Crystal	Symmetry	Functional	Formation energy from the elements [eV/atom]
orthorhombic Gd2Os	Pnma	r2SCAN+rVV10	-0.1